Simulation summary

Calculations on oxygen interstitial defect in a-Ga-Zn-O, Ga/Zn = 1/5 (at a site where it rests at charge 0 as a peroxide ion, with O bonded to Ga at 1.93 Å, Zn at 2.03 Å, Zn at 2.18 Å, and O bonded to Zn at 2.07 Å, Ga at 2.25 Å, Fermi level at the conduction band minimum, against ½O2) with DD-PBE0 (remark: a learned potential made the glass; not checked against measurements, and a related check on crystals missed; one site in one model; includes a lasting rearrangement of the glass) yield an E^f (q = -2) of -2.39 eV. Calculations on COOH adsorbed on Rh(111) precovered with 1.3 hfac per nm² (1.57 nm² cell, hfac: hexafluoroacetylacetonate) with rev-vdW-DF2 (remark: this method missed its lab check on clean surfaces) yield an E_form (ref. H2O(g), CH4(g), H2(g)) of 0.97 eV.